gas-phase reaction Hf(N(CH3)2)3Cp + cyclo[OSiH2OSiH2] → Hf(OSiH2OSiH2(cyclo[CHCHCHCHCH]))(N(CH3)2)3, second reactant: a molecular model of a siloxane ring of two Si; surface modeled: silica | r²SCAN-D4//ωB97X-D3(BJ) (remark: not checked against measurements) | reaction enthalpy at 298 K -80.6 kJ/mol
baddeleyite (ZrO2), N_O, on the O site with 3 Zr neighbours at a mean 2.09 Å, net spin 0 μB at charge +3 and 1 μB at charge +2, in a metastable form at charge +3 | HSE (remark: one charge is never the lowest (negative U); a lower electronic state was found; such barriers missed their lab check, and real ones can be far lower) | classical capture barrier from the configuration-coordinate curves (electron capture at charge +3) 1.71 eV | Marcus capture barrier (electron capture at charge +3) 2.01 eV
fragmentation of adsorbed HCN into adsorbed CH and one nitrogen adatom on the Si-terminated (112) face of tetragonal WSi2 with silicon predeposited at an areal density of 14.5 atoms/nm², 1.24 nm² cell | harmonic transition-state theory on optB88-vdW//rev-vdW-DF2 (remark: the same calculation in rev-vdW-DF2 missed its lab check on clean surfaces' barriers; the surface itself rearranges; the search may have missed a lower arrangement of the layer) | log10 of the backward rate constant in s⁻¹ (300 °C, per site at unit coverages) -4.0 | log10 of the reaction probability per collision from the gas (300 °C) 0.0
Pbcn HfO2 (100) slab in vacuum (6 cation layers), indexed on a 4.9 × 5.7 × 5.2 Å cell, at -3% biaxial strain, bare | r²SCAN+rVV10 (remark: not checked against measurements; it may have no barrier to the lower form; only metastable) | mean bond length of O bound to 2 cations (at the face with the higher vacuum level) 2.04 Å | mean Bader charge of O bound to 2 cations (at the face with the higher vacuum level) -1.29 e | mean bond length of O bound to 3 cations (at the face with the higher vacuum level) 2.08 Å | mean Bader charge of O bound to 3 cations (at the face with the higher vacuum level) -1.31 e
bare Ge(100), with buckled dimers (p(2×2)), C atom (in C2H6N; bonded to 3 H and N; one of 2 alike) of the adsorbed product of the step Zr(NMe2)4 → Zr(NMe2)3* + NMe2*, coverage 0.78 per nm² | r²SCAN ΔSCF on r²SCAN+rVV10 geometries (remark: not checked against measurements; the product may have lower forms) | core-level C 1s binding-energy shift (relative to C bonded to 3 H and N in gaseous Zr(NMe2)4, a mean over 8 such atoms) -0.86 eV | initial-state part of the C 1s shift (relative to C bonded to 3 H and N in gaseous Zr(NMe2)4, a mean over 8 such atoms) 0.80 eV | final-state (screening) part of the C 1s shift (relative to C bonded to 3 H and N in gaseous Zr(NMe2)4, a mean over 8 such atoms) -1.66 eV
a-InGaZnO4 cooled at a rate of 3 × 10¹² K/s, Zn atom (bonded to 4 O at 1.91 to 2.00 Å), defect-free, quenched sample 6 | r²SCAN with semicore states (remark: such values missed their lab check; a learned potential made the glass) | quadrupole coupling C_Q of ⁶⁷Zn -17.0 MHz
4H-SiC, C_Si–F_i center, on the hexagonal site of Si, net spin 1 μB at charge 0 and 0 μB at charge -1, in a metastable form at charge -1 | DD-r²SCAN (remark: one charge is never the lowest (negative U); the pair isn't bound at some charges) | mass-weighted displacement ΔQ between the charge states (0/-1) 2.39 amu^½ Å | largest displacement of an atom between the charge states (0/-1) 0.38 Å
(10-10) surface of β-Si3N4 terminated by NH2 (4.5 nm⁻²) and NH (4.5 nm⁻²), etch step (*N)3Si(NH2) + HCl(g) → (*N)3SiCl + NH3(g) (HCl replacing NH2), 1.32 nm² cell | r²SCAN+rVV10 (remark: a proton is already shared or passed in the adsorbed state) | zero-point correction to the adsorption energy before reaction 0.17 eV
clean Ge(001)-(2×1), reaction SbH3(g) → SbH2* + H* (dissociative adsorption; SbH2 goes to the Ge atom and H to the Sn atom) at neighbouring atoms of two dimers in one row (bare Ge and bare Sn), 2.56 nm² cell | RPBE//r²SCAN+rVV10 (remark: r2SCAN+rVV10 missed its lab check on barriers; a barrierless path may exist) | activation barrier (from the adsorbed state) 0.49 eV | transition-state energy (relative to the separated reactants) 0.34 eV | reverse barrier 0.87 eV
In-Ga-Zn oxide (amorphous, 4:2:3 metal atomic ratio), O atom (neighbours Ga at 1.87 Å (which has 4 O), In at 2.13 Å (6 O), In at 2.16 Å (5 O)), defect-free, quenched sample 6, 1 eV broadening, energy scale calibrated to ZnO's measured peak | r²SCAN with a full core hole (remark: such values missed their lab check; a learned potential made the glass) | onset of the O K-edge absorption (where the cross-section reaches 0.25 Mb) 531.71 eV | centroid of the O K-edge absorption (over 528 to 548 eV) 538.64 eV | peak energy of the O K-edge absorption (1st of 4 peaks) 533.5 eV | peak energy of the O K-edge absorption (2nd of 4 peaks) 536.0 eV | peak energy of the O K-edge absorption (3rd of 4 peaks) 543.7 eV | peak energy of the O K-edge absorption (4th of 4 peaks) 545.5 eV
N2H4 decomposition (N2H4* → 2 NH2*) on Mo(110) predosed with 2.3 EtCp per nm², 1.75 nm² cell | optB88-vdW//rev-vdW-DF2 (remark: the same calculation in rev-vdW-DF2 missed its lab check on clean surfaces' barriers; any barrier to entering the layer is left out) | energy of the transition state relative to the gas-phase reactant -0.71 eV
In-Ga-Zn oxide (amorphous, 3:2:1 metal atomic ratio), O atom (bonded to 1 Ga and 3 Zn; 3.53 Å from the defect) at interstitial H (charge +1; as a hydroxyl; nearest metals Zn at 2.3 Å, In at 2.4 Å, In at 2.6 Å, In at 2.7 Å and In at 3.5 Å) | HSE06 on r²SCAN geometries (remark: such values missed their lab check; a learned potential made the glass) | quadrupole coupling C_Q of ¹⁷O 4.28 MHz
Si(100)-(2×1) slab with one NH2 at the same end of every dimer in a row and one H at the opposite end, Si atom (bonded to 3 Cl and Si, and to N of the surface) of intact adsorbed Si2Cl6, coverage 0.85 per nm² | PBEsol ΔSCF on r²SCAN+rVV10 geometries (remark: not checked against measurements) | core-level Si 2p3/2 binding-energy shift (relative to Si bonded to 3 Cl and Si in gaseous Si2Cl6) -2.53 eV
wurtzite AlN, Sc_Al–Sc_Al center, charge 0, atom: Sc with 5 N at 2.04 to 2.88 Å, part of the defect | PBEsol ΔSCF on r²SCAN geometries (remark: such values missed their lab check, which had only other elements) | core-level Sc 2p binding-energy shift (relative to Sc on Al's site at charge 0) -0.07 eV
SiHCl3* → SiHCl2* + Cl* on Ni/Si-terminated NiSi(111) with 0.6 iPr-dad per nm², 1.54 nm² cell, iPr-dad: 1,4-diisopropyl-1,4-diazabutadiene | RPBE//rev-vdW-DF2 (remark: not checked against measurements) | reaction energy (each species adsorbed separately) -1.24 eV
In-Ga-Zn oxide (amorphous, 1:2:1 metal atomic ratio), Zn atom (neighbours O at 1.85, 1.86 and 1.92 Å; nearest metal Ga at 3.00 Å; 3.15 Å from the defect) at interstitial H (charge +1; as a hydroxyl; nearest metals Ga at 2.5 Å, In at 2.7 Å, In at 3.0 Å, Zn at 3.0 Å and Ga at 3.1 Å) | r²SCAN (remark: not checked against measurements; a learned potential made the glass; without the cell's charged background, about 0.2 eV higher per unit of positive charge; with the core hole its sign may differ) | initial-state Zn 1s binding-energy shift (relative to its element's mean in the defect-free film) 0.44 eV | initial-state Zn 1s binding-energy shift (relative to the same atom without the defect) 0.80 eV
bare tetragonal SrTiO3(001), SrO-ended, ordered monolayer of the amine C6H7N (R-NH2 → RNH2*, R = phenyl), 4.95 molecules per nm², 3 per cell | BEEF-vdW on rev-vdW-DF2 geometries (remark: not checked against measurements; protons moved, so the layer isn't quite the equation's product) | reaction energy per molecule (from the uncoated surface and the gas, negative if favourable) -0.67 eV
theta-Al2O3 (C2/m, no. 12), Ga_Al–N_O center, charge 0, spin 1/2, on the Al site with 4 O at a mean 1.77 Å and the O site with 3 Al at a mean 1.79 Å, about C1 symmetry, nucleus: Al with 5 O at 1.88 to 2.02 Å and 1 N at 1.90 Å, 1.9 Å from the atom with the most spin | r²SCAN on HSE06 geometries | quadrupole coupling eQVzz/h of ²⁷Al -7.65 MHz | net spin on the atom (in its Voronoi cell) -0.004 electrons
Si(OSiH3)2(OH)–OH + H2O (aqueous Si–O cleavage assisted by H3PO4, SiO2 cluster model), 3 further explicit waters, etchant at 1 mol/L, an alternative to the lowest path found, associative path | r²SCAN-D4/SMD//B3LYP-D4 (remark: this method missed its lab check) | Gibbs energy barrier at 25 °C (largest rise from the reactants or any minimum reached first) 73.9 kJ/mol
S substituting for Cu at the metastable form of the Σ5 (310)[001] symmetric tilt grain boundary in θ-CuAl2, one solute atom per 0.91 nm² | r²SCAN (remark: not checked against measurements; the solute relaxes over 1 Å off that site) | segregation energy from its most stable form, off the lattice sites beside an empty Cu site, in bulk CuAl2 (negative if bound) (most stable site) -1.47 eV
gaseous nitrogen trifluoride (NF3), N atom (bonded to 3 F), isolated molecule | CCSD(T) with a fixed core hole on r²SCAN+rVV10 geometries | core-level N 1s binding-energy shift (relative to N bonded to 3 H in gaseous NH3) 8.87 eV
gaseous MnCp(CO)(PF3), name: carbonyl(cyclopentadienyl)(trifluorophosphine)manganese | ωB97M-V//ωB97X-D3(BJ) (remark: a ground state's spin is unsure) | ground-state spin multiplicity 3
In_3 cluster supported on a MoSe2 monolayer, unreacted with the surface | r²SCAN+rVV10 (remark: this method missed its lab check) | energy of the heaped or upright form less the flat-lying form 0.40 eV
Ta2C (P-3m1, no. 164), Cr diffusing by the vacancy mechanism, on Ta's site, paired with a vacancy of Ta | r²SCAN | Bader charge of Cr (at the transition state) 0.63 e | magnetic moment of Cr (at the transition state) 1.65 μB | relaxation volume (at the transition state) -4.2 Å³ | shortest Cr-C distance (at the transition state) 2.03 Å | shortest Cr-Ta distance (at the transition state) 2.49 Å
amorphous In-Ga-Zn oxide (In:Ga:Zn = 5:1:6), O atom (neighbours Zn at 1.94 Å (which has 3 O), Zn at 1.97 Å (4 O), Zn at 1.99 Å (3 O), Zn at 2.03 Å (4 O); 2.61 Å from the defect) at an O vacancy (charge 0; the missing O was bonded to 2 In and 2 Zn; nearest metals In at 1.7 Å, Zn at 1.7 Å, In at 2.4 Å, Zn at 2.7 Å and Zn at 3.1 Å), 1 eV broadening, energy scale calibrated to ZnO's measured peak | LAK with a full core hole on r²SCAN geometries (remark: not checked against measurements; a learned potential made the glass) | peak cross-section of the O K-edge absorption (1st of 3 peaks) 1.07 Mb | peak cross-section of the O K-edge absorption (2nd of 3 peaks) 0.78 Mb | peak cross-section of the O K-edge absorption (3rd of 3 peaks) 0.38 Mb
hexagonal La2O3, Fe_La, net spin 6 μB at charge +1 and 5 μB at charge 0 | HSE (remark: the host itself traps this carrier about as well) | transition level above valence band (+1/0) 0.69 eV | transition level below conduction band (+1/0) 4.55 eV
wurtzite ZnO (P63mc, no. 186), Cu_Zn–N_O center, charge -1, C3v symmetry, local vibrational mode: the 2nd highest of 2, degenerate | RPBE at r²SCAN's lattice (remark: its lab check passed, but had no case like this; may lie within the host's longitudinal optical band) | harmonic wavenumber 599 cm-1
adsorbate-free Re(0001) surface, ordered monolayer of the amine C4H11N (R-NH2 → RNH2*, R = butyl) | BEEF-vdW on rev-vdW-DF2 geometries (remark: not checked against measurements; a small difference, which magnifies errors) | reaction energy per added molecule (on going from 3.81 to 4.36 per nm², negative if favourable) -0.8 eV | reaction energy per added molecule (on going from 4.36 to 5.08 per nm², negative if favourable) -0.2 eV
amorphous In-Zn-O with In:Zn = 5:1, O atom (bonded to 4 In; to 3 In without the defect; 3.62 Å from the defect) at interstitial H (charge -1; as H on metal; nearest metals In at 1.7 Å, In at 2.5 Å, In at 3.1 Å, In at 3.3 Å and In at 3.4 Å) | r²SCAN (remark: not checked against measurements; a learned potential made the glass; usually not the lowest form at this charge; includes a lasting rearrangement of the glass; without the cell's charged background, about 0.2 eV higher per unit of positive charge; with the core hole its sign may differ) | initial-state O 1s binding-energy shift (relative to its element's mean in the defect-free film) -0.16 eV | initial-state O 1s binding-energy shift (relative to the same atom without the defect) -0.06 eV
zinc-blende InP (F-43m, no. 216), In_P, in its lowest form at each charge | DD-r²SCAN | relaxation volume (charge +1, Fermi level at the valence band top) 20.1 Å³ | relaxation volume (charge +1, Fermi level at the conduction band bottom) 34.2 Å³ | slope of the formation energy with tensile biaxial strain in the (001) plane (charge +1, Fermi level at the valence band top) -81 meV/% | slope of the formation energy with tensile strain under uniaxial stress along [110] (charge +1, Fermi level at the valence band top) -40 meV/%
the reaction N2* → 2 N* on Rh(211) precovered with 9.4 NH per nm², 1.07 nm² cell | rev-vdW-DF2 (remark: not checked against measurements; the layer rearranges into a higher form than its reference, and a lower one may exist) | reaction energy (each species adsorbed separately) 1.98 eV
HfZrO4 (Pc, no. 7), F_O–F_O center, polar orthorhombic phase, Hf and Zr in alternate (001) planes, charge -1, spin 1/2, on the O site with 1 Hf and 2 Zr at a mean 2.11 Å and the O site with 1 Hf and 2 Zr at a mean 2.11 Å, about C1 symmetry, nucleus: Hf with 7 O at 2.04 to 2.26 Å, 5.79 Å from the atom with the most spin | PBEsol on HSE06 geometries (remark: this charge is never the stable one) | net spin on the atom (in its Voronoi cell) 0.008 electrons